{"formula": "LiSiBO₄", "sg": "Pc", "xc": "DFT (PBE)", "energy of formation [eV per atom]": -2.6}
{"formula": "BeSbF₅", "sg": "P2₁/c", "xc": "r2SCAN+rVV10", "energy of formation [eV per atom]": -2.9}
{"formula": "KRuO₃", "sg": "P6₃/mmc", "xc": "r2SCANh", "theoretical band gap [eV]": 2.2}
{"formula": "Al₂ReO₃(CN)₃", "sg": "R3", "xc": "DFT (PBEsol)", "net moment [μB per atom]": 0.0}
{"formula": "Sm₂MnReO₆", "sg": "P2₁/c", "xc": "HSE06 hybrid DFT", "remark": "4f levels left out", "theoretical band gap [eV]": 2.4}
{"formula": "chalcopyrite silver aluminum sulfide", "xc": "G₀W₀@r2SCAN, before the exciton", "theoretical band gap by G0W0, before the exciton [eV]": 3.49}
{"formula": "Cs2SrMgBi2", "sg": "Ibam", "xc": "r2SCAN+rVV10", "net moment [μB per atom]": 0.0}
{"formula": "NaLi(BF4)2", "sg": "Cm", "case": "no spin", "xc": "DFT (PBE)", "energy of formation [eV per atom]": -2.9}
{"formula": "NaAsS₂", "sg": "C2/c", "xc": "DFT (PBE)", "density [g/cm³]": 2.87, "cohesive energy [eV/atom]": 3.15, "expt.": "NaAsS2 (monoclinic, P21/c): density 2.86 g/cm³ (directly measured density)"}
{"formula": "KNa₅O₃", "sg": "P3m1", "xc": "r2SCAN+rVV10", "energy of formation [eV per atom]": -1.3}
{"formula": "MgGeO₂(OH)₂", "sg": "Fdd2", "xc": "r2SCAN+rVV10", "net moment [μB per atom]": 0.0}
{"formula": "InVCl₃", "sg": "P6₃/mmc", "xc": "r2SCAN+U+rVV10", "energy of formation [eV per atom]": -1.3}